Simulation summary

r²SCAN run on FeO6Pt2 (P-31m), 300 K finished: Λ_median of heat-carrying phonons = 26 nm, median phonon group velocity (heat-carrying modes) = 2.5 km s⁻¹, τ_median of heat-conducting phonons = 10 ps
r²SCAN run on O12Ru2Y5 (C2/m), 300 K finished: Λ_median of heat-carrying phonons = 72 nm, median phonon group velocity (heat-carrying modes) = 3.5 km s⁻¹, τ_median of heat-conducting phonons = 18 ps
r²SCAN run on K3Sc3SnS8 (R-3m), at 300 K finished: Λ_median of heat-carrying phonons = 25 nm, median phonon group velocity (heat-carrying modes) = 2.9 km s⁻¹, τ_median of heat-conducting phonons = 7.4 ps
r²SCAN run on O9P2Sr2Ti (Cc), 300 K finished: Λ_median of heat-carrying phonons = 5.3 nm, median phonon group velocity (heat-carrying modes) = 3.0 km s⁻¹, τ_median of heat-conducting phonons = 2.2 ps
r2SCAN+U run on CaMn4O12Y3 (Pm), 600 K finished: Λ_median of heat-carrying phonons = 9.7 nm, median phonon group velocity (heat-carrying modes) = 3.4 km s⁻¹, τ_median of heat-conducting phonons = 2.5 ps
r²SCAN run on ErO6RhSr3 (R-3c), 300 K finished: Λ_median of heat-carrying phonons = 30 nm, median phonon group velocity (heat-carrying modes) = 2.9 km s⁻¹, τ_median of heat-conducting phonons = 8.5 ps
r²SCAN run on PdPt4S8 (R-3m), 300 K finished: Λ_median of heat-carrying phonons = 12 nm, median phonon group velocity (heat-carrying modes) = 2.5 km s⁻¹, τ_median of heat-conducting phonons = 5.0 ps
r²SCAN run on O3-NaRhO2 (R-3m), at 600 K finished: Λ_median of heat-carrying phonons = 28 nm, median phonon group velocity (heat-carrying modes) = 3.8 km s⁻¹, τ_median of heat-conducting phonons = 7.0 ps
r²SCAN run on BiCaO6Sb (P-31c), 600 K finished: Λ_median of heat-carrying phonons = 17 nm, median phonon group velocity (heat-carrying modes) = 2.6 km s⁻¹, τ_median of heat-conducting phonons = 6.6 ps
r²SCAN run on CuFe2Rh3S8 (R3m), 600 K finished: Λ_median of heat-carrying phonons = 58 nm, median phonon group velocity (heat-carrying modes) = 2.9 km s⁻¹, τ_median of heat-conducting phonons = 15 ps
r2SCAN+rVV10 run on CdNaSb (Pnma), 300 K finished: Λ_median of heat-carrying phonons = 18 nm, median phonon group velocity (heat-carrying modes) = 1.6 km s⁻¹, τ_median of heat-conducting phonons = 11 ps
r²SCAN run on Bi2ClO4Tb (P4/mmm), 600 K finished: Λ_median of heat-carrying phonons = 12 nm, median phonon group velocity (heat-carrying modes) = 2.2 km s⁻¹, τ_median of heat-conducting phonons = 5.9 ps